Simulation summary

1. TiSi2 (Fddd), randomly placed Nb atoms on Ti sites, 2.9 per 100 lattice sites, or 9% of the Ti sites: PBEsol mass per unit volume 4.31 g/cc, (V − V_perfect)/V_perfect at equal number of lattice sites (uncertainty ≥ 0.5 pp) 0.5 %
2. adsorbate-free Ag(111) surface, ordered monolayer of the phosphonic acid C6H2F5O3P (R-PO(OH)2 → RPO3H* + ½ H2, R = pentafluorophenyl), 3.47 molecules per nm², 2 per cell: BEEF-vdW on rev-vdW-DF2 geometries (remark: not checked against measurements) grafting energy per molecule from the vapour onto the ungrafted surface (favourable when negative) -1.07 eV, substrate work function before coating 4.64 eV
3. a-HfO2 with F coverage of 6.7 nm⁻², W atom (bonded to 6 F, and to O of the surface) of intact adsorbed WF6, coverage 0.84 per nm²: HSE06 ΔSCF on r2SCAN+rVV10 geometries (remark: not checked against measurements; one small patch, and a learned potential made the glass; the surface is metastable, as it has a lower form; a bond of the surface opens; less sure, as electrons probably drifted into a level that the hole pulls down; less sure for a transition metal in a compound) W 4f7/2 XPS peak shift in binding energy, referenced to W with 6 bonded F neighbours in WF6 vapour -3.09 eV
4. 2H-tungsten disulfide, pair made of Nb replacing W and N replacing S, 2H polytype, at the measured lattice, charge 0, Cs symmetry, local vibrational mode: the 3rd highest of 5: PBEsol vibrational frequency in the harmonic approximation 590 cm^-1
5. HOCl + SiH(OH)(SiH3)2 reaction yielding HCl + Si(OH)2(SiH3)2 in water, undissociated molecules at 1 mol/L in pure water, no explicit solvent: DLPNO-CCSD(T)/CBS//B3LYP-D4 plus ωB97M-V/SMD solvation (remark: checked against only a few measurements) Gibbs free energy of reaction at 25 °C -351.2 kJ/mol
6. polar orthorhombic (Pca21) ZrO2 with Al on 6.25% of the cation sites and H on 3.12% of the anion sites, stress-free, one quasi-random Zr30Al2O62H2 cell: r2SCAN+rVV10 effective coordination number (ECN) of H 2.9, average bond length of H 2.048 angstrom
7. metathesis reaction Hf(CH3)3F + Al(CH3)3 → Hf(CH3)4 + Al(CH3)2F in the gas phase: collision-limit rate theory on PW6B95-D3(BJ)//ωB97X-D3(BJ) (remark: not checked against measurements; no saddle was found, and the real rate may be far lower) log10 of an upper bound on the high-pressure-limit rate coefficient in cm³ molecule⁻¹ s⁻¹ at 100 °C -15.1, log10 of an upper bound on the high-pressure-limit rate coefficient in cm³ molecule⁻¹ s⁻¹ at 200 °C -13.9, log10 of an upper bound on the high-pressure-limit rate coefficient in cm³ molecule⁻¹ s⁻¹ at 300 °C -13.1, log10 of an upper bound on the high-pressure-limit rate coefficient in cm³ molecule⁻¹ s⁻¹ at 400 °C -12.5
8. amorphous-phase Ru65W35, melt-quenched: r2SCAN on PBEsol geometries (remark: a learned potential made the glass) approximate relative weight of Ru states in the projected DOS at EF 72 %, approximate relative weight of W states in the projected DOS at EF 28 %
9. a-Ta2O5 (4.7 OH/nm²), Mo atom (bonded to 2 O and 2 Cl, and to 2 O of the surface) of intact adsorbed MoO2Cl2, coverage 0.79 per nm²: HSE06 ΔSCF on r2SCAN+rVV10 geometries (remark: not checked against measurements; one small patch, and a learned potential made the glass; the surface is metastable, as it has a lower form; less sure, as electrons probably drifted into a level that the hole pulls down; less sure for a transition metal in a compound) Mo 3d5/2 core-level shift relative to Mo bonded to 2 O and 2 Cl in gas-phase MoO2Cl2 -1.98 eV
10. CHF3 adsorbed on Ge(100)-(2×1), with one OH and one H on each dimer, and every OH on the same side of the row, coverage 0.78 per nm², intact: ωB97M-V//r2SCAN+rVV10 (remark: not checked against measurements) adsorption energy, negative when adsorption is favourable -0.38 eV
11. SiH2Cl2* → SiHCl2* + H* on Cl-precovered, Si-terminated NbSi2(10-12) (9.1 Cl/nm²), 1.53 nm² cell: harmonic transition-state theory on RPBE//rev-vdW-DF2 (remark: the layer has a lower arrangement that the search missed; the surface itself rearranges; counts from the reactant's rearranged layer; the top may be too high, as its layer is in a higher form than the reactant's; the search may have missed a lower arrangement of the layer; may include a further rebuilding of the surface; the barrier may be far too high, as the top wasn't joined to the reactant; any barrier to entering the layer is left out; no saddle, as the path falls straight to the products) log10 γ (reaction probability per gas-phase collision with the surface, no blocking by the layer, 300 °C) -26.6
12. amorphous GaZnO_x (Ga/Zn = 1/5), O atom (neighbours Ga at 1.86 Å (which has 5 O), Ga at 1.90 Å (4 O), Zn at 2.04 Å (4 O), Zn at 2.17 Å (4 O)), defect-free, quenched sample 6: r²SCAN (remark: not checked against measurements; a learned potential made the glass) initial-state O 1s core-level binding energy shift relative to the O average in the defect-free film 0.77 eV
13. initially adsorbate-free CoSi2(111) with an outermost Si-Co-Si trilayer, bearing 3.6 adsorbed F atoms per nm², 1.10 nm² cell: r2SCAN+rVV10 (remark: from a provisional projection) avg. ICOHP (Si–Co back bonds, intact), after modification, surface Si bound to 1 added F -1.99 eV
14. MgSe8Zn7 (F-43m), Bi replacing Zn, an ordered alloy, on the 4b site with 4 Se neighbours at a mean 2.47 Å: r²SCAN bismuth Bader net charge at a total defect charge of +1 1.11 e
15. HfSiO4 in the amorphous state, reaction Hf-O + HBr → Hf-Br + H-O of one molecule with one Hf-O bond, at one 1.99 Å bond picked for a low transition state, with the attacked Hf bonded to 5 O, and the leaving O to 1 Si and 1 Hf at an angle of 109° to the bond: PBE0-D3(BJ) on r2SCAN+rVV10 geometries (remark: not checked against measurements; a learned potential made the glass; the search is unsure in glasses with a metal) encounter complex energy relative to the infinitely separated molecule and glass -0.54 eV
16. clean (0001) surface of Co, reaction BH3 → BH2* + H* (dissociative adsorption), 0.84 nm² cell: RPBE//r2SCAN+rVV10 (remark: not checked against measurements) adsorption energy before reaction, E(adsorbed) − E(separated) -1.63 eV, reaction energy ΔE, separated reactants → product -1.58 eV, E_rxn at the most stable site found (product vs. separated reactants) -1.62 eV
17. wurtzite BeO (P63mc), vacancy of O next to a vacancy of O, charge -2, atom: O with 3 Be at 1.55 Å, 2.9 Å from the defect: r²SCAN (remark: leaves out electrons in basins with no nucleus) ground-state partial charge on oxygen from Bader analysis -1.72 e, change in O Bader charge relative to the perfect crystal 0.00 e
18. amorphous phase of In-Ga-Zn-O with 2:3:1 cation stoichiometry, O atom (bonded to 1 In and 2 Ga; 2.88 Å from the defect) at an O vacancy holding two H (charge +2; as one H on metal and a hydroxyl; the missing O was bonded to 1 In and 2 Ga; nearest metals Ga at 1.9 Å, In at 2.1 Å, Ga at 2.5 Å, In at 3.1 Å and Ga at 3.5 Å): LAK on r2SCAN geometries (remark: such values missed their lab check; a learned potential made the glass) ¹⁷O quadrupole coupling C_Q (eQV_zz/h) 3.87 MHz
19. amorphous Al2O3 sandwiched between Mo(110) electrodes with 6.2 additional O atoms/nm², O atom (bonded to 3 Al at 1.73 to 1.90 Å; bonded to the added Al; 2.8 Å into the amorphous Al2O3 from the electrode's outer plane) at Al on Mo's site (1.0 Å outside the electrode's outer plane) in a stack: LAK ΔSCF on r2SCAN geometries (remark: atoms' shifts narrowly missed their lab check; one small model of the interface; the stack has a lower, rebuilt form; the oxide's binding energies are probably too high) O 1s CEBE (zero at EF, scale calibrated to one measured line) 531.54 eV
20. initially bare Si(100), with buckled dimers (p(2×2)), then modified (added HBr: 3.4 per nm²), recoil ejection of H from the surface, kick along the outward normal to the H atom, which has 1 H-Si bond to the surface and lies 0.62 Å below the highest atom, 1.18 nm² cell at 0 K: HSE06 on r2SCAN geometries (remark: the same calculation in r2SCAN missed its lab check on differences between elements' cohesive energies) energy to remove a neutral H atom to infinity without relaxation 3.50 eV
21. molybdenum disilicide (I4/mmm), one S atom captured by the Si monovacancy, S next to 5 Mo and 9 Si, including the vacancy's formation, S taken from H2S with release of H2, removed Si referred to the pure element: r²SCAN (remark: not checked against measurements; vacancy energies converge slowly with the cell's size in this crystal) E_sol (no ZPE) 1.83 eV, dissolution energy including zero-point vibrational energy 1.75 eV
22. amorphous phase of In-Ga-Zn-O with 2:1:1 cation stoichiometry, O atom (bonded to 3 In and 1 Ga; 2.25 Å from the defect) at an O vacancy (charge +2; the missing O was bonded to 1 In and 2 Ga; nearest metals Ga at 1.7 Å, Ga at 2.2 Å, In at 2.3 Å, Zn at 3.1 Å and In at 3.3 Å): LAK on r2SCAN geometries (remark: such values missed their lab check; a learned potential made the glass; includes a lasting rearrangement of the glass; the sign means little, as η is near 1) ¹⁷O quadrupole coupling C_Q (eQV_zz/h) -2.84 MHz
23. amorphous In-Ga-Zn oxide (In:Ga:Zn = 3:2:1), O atom (bonded to 2 In and 2 Zn; 3.01 Å from the defect) at interstitial H (charge -1; as a hydroxyl; nearest metals Ga at 2.5 Å, In at 2.6 Å, Zn at 2.6 Å, Zn at 3.0 Å and In at 3.1 Å): r²SCAN (remark: not checked against measurements; a learned potential made the glass; it may ionize in a larger cell; metals trap two of the electrons, and in HSE06 such forms are almost never as stable as charge +1; includes a lasting rearrangement of the glass; without the cell's charged background, about 0.2 eV higher per unit of positive charge; with the core hole its sign may differ) initial-state O 1s core-level binding energy shift relative to the O average in the defect-free film -0.18 eV, O 1s binding energy shift without final-state effects, relative to the same atom in the absence of the defect -0.06 eV
24. Mo3Al (Pm-3n), Co on Mo's site: PBEsol on r2SCAN geometries (remark: not checked against measurements) solution energy of Co relative to bulk Co and bulk Mo 1.05 eV
25. H3PO4-assisted hydrolysis of the Ge-H bond in GeH2(GeH3)-H, a Ge cluster model, in water, 3 further explicit waters, etchant at 1 mol/L, direct path with no adduct: LC-ωPBE-D3(BJ)/SMD//B3LYP-D4 (remark: this method missed its lab check) ΔG of the reactant complex vs. separated reactants (25 °C) 29.1 kJ/mol, Gibbs free energy of activation for Ge–O bond formation, Ge–H bond cleavage and 2 H transfers at 25 °C relative to the separated reactants 155.0 kJ/mol, G(product complex) − G(separated reactants) at 25 °C 32.7 kJ/mol
26. the reaction SiH(CH3)3* → SiH(CH3)2* + CH3* on Mo(110) precovered with 2.9 (CH3)3CN per nm², 1.75 nm² cell: harmonic transition-state theory on optB88-vdW//rev-vdW-DF2 (remark: the same calculation in rev-vdW-DF2 missed its lab check on clean surfaces' barriers; only an estimate, as no saddle converged; may be too fast, as any rise to the separated fragments isn't counted) log10(k1/s⁻¹), forward step, T = 200 °C -1.0, log10(k1/s⁻¹), forward step, T = 300 °C 1.0, log10(k1/s⁻¹), forward step, T = 400 °C 2.4, log10 γ (reaction probability per gas-phase collision with the surface, no blocking by the layer, 300 °C) -10.7
27. perovskite BaTiO3 with 1 substitutional Zn_Ti and 1 V_O in 8 formula units, lowest arrangement found, stress-free, space group Cm, pseudocubic axes a ≤ b ≤ c, single domain at 0 K and fixed strain: PBEsol (remark: the same calculation in r2SCAN+rVV10 missed its lab check; seems to include a switch that may be irreversible; the cell is polar, so this may be a frozen ferroelectric's response) large-signal permittivity along b over ±1 MV/cm 187, electric-field-induced polarisation at 1 MV/cm along the stiffer of +b and −b 5.65 μC/cm2, Wst (1 MV/cm, E ∥ b, stiffer sense) 2.50 J/cm³, b-axis polarization induced by a 1 MV/cm field of the softer polarity 27.24 μC/cm2, dielectric energy density at 1 MV/cm applied in the more easily polarised sense of the b axis 2.55 J/cm³
28. (Na, Nb) co-substituted perovskite CaTiO3 (4 Na on Ca sites and 4 Nb on Ti sites per 8 formula units), one quasi-random cell, stress-free: r2SCAN+rVV10 (remark: not checked against measurements; the perovskite cell's tilts and polarity may come from its cation order) E_form from 0.5 perovskite-type CaTiO3 and 0.5 perovskite-type NaNbO3 50.4 meV per formula unit
29. gas-phase dissociative electron attachment e⁻ + Mn(OH)(hfac) → Mn(hfac) + OH⁻, hfac: hexafluoroacetylacetonato: PBE0-D3(BJ)//ωB97X-D3(BJ) (remark: not checked against measurements) thermochemical reaction threshold ΔE(0 K) 2.61 eV
30. amorphous In-Zn oxide (In:Zn = 1:2), Zn atom (bonded to 4 O at 1.94 to 2.02 Å), defect-free, quenched sample 7: HSE06 on r2SCAN geometries (remark: such values missed their lab check; a learned potential made the glass) C_Q (e²qQ/h) of ⁶⁷Zn 24.5 MHz
31. monoclinic ZrO2 (P21/c), Al on Zr's site next to Hf on Zr's site, charge 0, spin 1/2, about C1 symmetry, nucleus: Zr with 7 O at 2.03 to 2.33 Å, 2.33 Å from the atom with the most spin: r2SCAN on HSE06 geometries (remark: a lower, rearranged state exists; the isotropic part lacks core polarization; in a test radical the isotropic part was over 25% off the all-electron value) ⁹¹Zr anisotropic hyperfine coupling constant b (A∥ = a + 2b) 0.66 MHz
32. amorphous phase of In-Ga-Zn-O with 3:1:2 cation stoichiometry, Zn atom (bonded to 4 O; 2.73 Å from the defect) at an O vacancy (charge +2; the missing O was bonded to 2 In and 1 Zn; nearest metals Zn at 2.2 Å, In at 2.3 Å, In at 2.4 Å, Zn at 2.7 Å and In at 3.0 Å): LAK on r2SCAN geometries (remark: such values missed their lab check; a learned potential made the glass; includes a lasting rearrangement of the glass; the sign means little, as η is near 1) C_Q (e²qQ/h) of ⁶⁷Zn -13.2 MHz